compound & space group & case & method & remark & formation energy [eV] \\
\hline
C6 Ta5 Zr1 & P-3m1 & neutral V_C defect (site 1 of 3), 48-atom supercell, referenced to the pure elements & DFT-PBEsol & - & 0.67 \\
Bi2 Ge1 Se2 Te2 & R3m & neutral Se_Bi defect (site 1 of 2), 28-atom supercell, referenced to the pure elements & rev-vdW-DF2 & - & 1.27 \\
C1 N2 Ti3 & Immm & neutral N_C defect, 30-atom supercell, referenced to the pure elements & SevenNet-l3i5 (machine-learned potential) & - & -1.68 \\
C1 N1 Ti2 & R-3m & neutral V_Ti defect, 28-atom supercell, referenced to the pure elements & DFT (LDA) & doubtful: it includes the strain energy of another functional's geometry & 6.48 \\
InGaAl2O6 & R3 & neutral Ga vacancy, 40-atom cell, from the pure elements & DFT-PBE & - & 7.93 \\
Lu1 Si1 Ti1 & P4/nmm & neutral Si_Ti defect, 24-atom supercell, referenced to the pure elements & r2SCAN+D3(BJ) & doubtful: it includes the strain energy of another functional's geometry & 0.17 \\
C1 N1 Nb2 & R-3m & neutral V_N defect, 28-atom supercell, referenced to the pure elements & MACE-MPA-0 (machine-learned potential) & - & 1.28 \\
ordered Sn₀.₅Si₀.₅C & P-4m2 & neutral V_Sn defect, 32-atom supercell, referenced to the pure elements & DFT-PBEsol & - & 5.31 \\
Nb3S4 & P63/m & neutral C interstitial, 28-atom cell, Nb-rich & DFT-PBE & - & 2.59 \\
FeSi-type PtAl & - & neutral Al_Pt defect, 32-atom supercell, Pt-rich conditions & DFT-PBEsol & doubtful: it includes the strain energy of another functional's geometry & 3.97 \\
ordered In₀.₅Ga₀.₅P₀.₅Sb₀.₅ & Pmm2 & neutral In_P defect, 32-atom supercell, referenced to the pure elements & DFT-PBEsol & - & 1.44 \\
Ag1 Au1 O1 & Cmme & neutral V_O defect, 24-atom supercell, referenced to the pure elements & DFT (r2SCAN) & - & 0.77 \\
Al2 In1 N3 & Cmc2₁ & neutral In_Al defect (site 1 of 2), 24-atom supercell, referenced to the pure elements & PET-OMat-S+D3(BJ) (machine-learned potential) & - & 3.36 \\
Ge2 Ni3 Pd1 Si2 & Pm & neutral V_Pd defect, 32-atom supercell, referenced to the pure elements & PET-OMat-S (machine-learned potential) & - & 1.87 \\
ordered MoS₁.₅Te₀.₅ & P3m1 & neutral Mo_S defect (site 1 of 6), 36-atom supercell, referenced to the pure elements & DFT (LDA) & doubtful: it includes the strain energy of another functional's geometry & 5.70 \\
Al1 B3 P4 & P-43m & neutral V_B defect, 32-atom supercell, referenced to the pure elements & SevenNet-0 (machine-learned potential) & - & 1.03 \\